* Sr3AlP3 [Cmce], S dopant on a P site, Wyckoff site 16g, x = 0.16, y = 0.2, z = 0.62, growth conditions minimizing the defect's E_form: r2SCAN+rVV10 with HSE06 band edges (remark: further charges may be stable) formation energy (charge +1, Fermi level at VBM) -0.54 eV, formation energy (charge 0, Fermi level at VBM) 1.22 eV
* YAG (Y3Al5O12) [Ia-3d], Zr on Y's site, in the growth that favours it most: r2SCAN with HSE06 band edges formation energy (charge +1, Fermi level at VBM) -4.19 eV, formation energy (charge 0, Fermi level at VBM) 0.79 eV, formation energy (charge -1, Fermi level at VBM) 6.95 eV
* Sr3TeS2 [Immm], missing Sr atom, on the 4i (0, 0, 0.32) site: r2SCAN+rVV10 with HSE06 band edges (remark: further charges may be stable) (-/2-) defect level above the top of the valence band 0.93 eV, (-/2-) defect level below the bottom of the conduction band 1.72 eV
* Te2Se [P63mc], N dopant on a Se site, in the growth environment that most promotes this defect: r2SCAN+rVV10 with HSE06 band edges E_form (E_F at midgap) 3.33 eV
* zinc selenide, diffusion of interstitial In, triply positive: DFT (r2SCAN) (remark: this method missed its lab check) barrier to long-range migration in 3D 1.70 eV
* C6H6MnN4S2 [P21/c]: hybrid DFT (HSE06) calculated monolayer bandgap E_g 4.44 eV
* Zr6O11 (010) surface [Pmm2], Zr3O6 termination above Zr3O5, from the bulk band edges: hybrid DFT (HSE06) conduction band minimum below the vacuum level 1.78 eV
* barium germanate (011) surface [P212121], BaO termination above O: DFT (r2SCAN) Δz of surface Ba (positive away from the slab center) -0.31 Å, Δz of surface O (positive away from the slab center) -0.04 Å